| compound | system | theory | average lead–phenolic O bond length [Å] | number of hydrogen bonds donated to outer-sphere water molecules | number of solute–outer water hydrogen bonds with the solute as acceptor |
|---|---|---|---|---|---|
| Pb(C6H4O2)2²⁻ ion in water solution | seesaw, singlet, ligand bound by 4 phenolic O; ligand, in any protonation state: catecholate | B3LYP-D4/C-PCM with 12 explicit outer waters | 2.406 | 0.00 | 8 |